Simulation summary

| Formula | Symmetry | Case | expt. | Method | Calculated smallest direct gap [eV] |
|---|---|---|---|---|---|
| InSbSe2Te | R3m | - | - | LAK | 1.187 |
| CuMgP | No. 62 | +4.5% shear strain between [100] and [001] | - | HSE06 | 1.431 |
| InF3 | Pm-3m | - | InF3 (R-3c): band gap = 8.2 eV | PBE | 4.185 |
| GaB5N3As3 | P-6m2 | - | - | HSE06@PBE | 0.715 |